Computed values

| formula | space group | system | method | atomic volume [Å^3/atom] |
|---|---|---|---|---|
| BrF2Na | P63/mmc | uniaxially strained by -1% along [0001] | rSCAN | 18 |
| Rh4S3Sc4Te | P-43m | - | r²SCAN | 18 |